First-principles data

tetragonal BeLa2O4 [I4/mmm]; r²SCAN; total magnetic moment per atom 0.0 μB per atom